First-principles data

rhombohedral SiGe (space group R3m) | GGA-PBE | direction-averaged hole mass mh (harmonic mean): 0.109 m_e